Within r2SCAN meta-GGA, cubic ScCu4Ag [F-43m] is found to have an average volume per atom of 14 Å^3/atom.